First-principles data

[vdW-DF2] Pt7Ba3B2 [#12], C on the B site (C_B), 1 in 6: D(E) averaged from about 0.4 eV below to about 0.4 eV above EF = 0.324 states/eV per atom
[HSE06] NiIrO4 [#109]: D(E) averaged from about 0.4 eV below to about 0.4 eV above EF = 0.198 states/eV per atom, electron spin polarization in an energy window around EF = 39.61 %, largest on-site spin moment = 1.156 μ_B
[vdW-DF3-opt1] CuNiV2 [#123], neutral antisite Cu on the Ni sublattice (Cu_Ni), 36-atom cell: D(E) averaged from about 0.4 eV below to about 0.4 eV above EF = 1.036 states/eV per atom
[OFR2] SnAg3Se3 [#148], neutral antisite Ag on the Sn sublattice (Ag_Sn), 28-atom cell: D(E) averaged from about 0.4 eV below to about 0.4 eV above EF = 0.242 states/eV per atom
[LDA] Mo3VSe8 [Pmm2], S substituting for Se (site 2 of 4), 6.25% S: D(E) averaged from about 0.4 eV below to about 0.4 eV above EF = 0.346 states/eV per atom
[LDA] HfWZn4 [F-43m], neutral W vacancy, 24-atom cell (remark: doubtful: the average over energy may be far from the value at the Fermi level itself, and can even change the other way): D(E) averaged from about 0.4 eV below to about 0.4 eV above EF = 0.572 states/eV per atom
[PBEsol] Bi3Y8SbTe4 [#166], neutral Te vacancy (V_Te) (site 1 of 2), 32-atom cell: D(E) averaged from about 0.4 eV below to about 0.4 eV above EF = 0.431 states/eV per atom
[vdW-DF3-opt2] In2PdHf6 [#189], neutral In vacancy (V_In), 27-atom cell: D(E) averaged from about 0.4 eV below to about 0.4 eV above EF = 1.023 states/eV per atom
[HSE06] Al2GaRhSc3Ge2 [#38]: D(E) averaged from about 0.4 eV below to about 0.4 eV above EF = 0.252 states/eV per atom
[r2SCAN] Y6SbP2S3 [#12], Te on the P site (Te_P), 25% Te: D(E) averaged from about 0.4 eV below to about 0.4 eV above EF = 0.337 states/eV per atom
[r2SCAN] Ga2CoRu [#225], neutral Ga vacancy (V_Ga), 32-atom cell: D(E) averaged from about 0.4 eV below to about 0.4 eV above EF = 0.778 states/eV per atom
[PBEsol] Zn5Ti4Hf [#123]: D(E) averaged from about 0.4 eV below to about 0.4 eV above EF = 0.679 states/eV per atom
[HISS] Al3Ta5C [#162]: D(E) averaged from about 0.4 eV below to about 0.4 eV above EF = 0.256 states/eV per atom
[v2-sregTM] B2 AlRu, Sb on the Al site (Sb_Al), 25% Sb: D(E) averaged from about 0.4 eV below to about 0.4 eV above EF = 0.459 states/eV per atom
[PBEsol] AlNb2TaB8 [#191], C on the B site (C_B) (site 2 of 2), 1 in 32: D(E) averaged from about 0.4 eV below to about 0.4 eV above EF = 0.259 states/eV per atom
[PBEsol] Cu6AuMn [#187], neutral antisite Mn on the Cu sublattice (Mn_Cu) (site 1 of 2), 24-atom cell (remark: not the ground state): D(E) averaged from about 0.4 eV below to about 0.4 eV above EF = 0.475 states/eV per atom, electron spin polarization in an energy window around EF = -32.21 %, total spin magnetic moment of the cell = 14.93 μ_B, largest on-site spin moment = 3.632 μ_B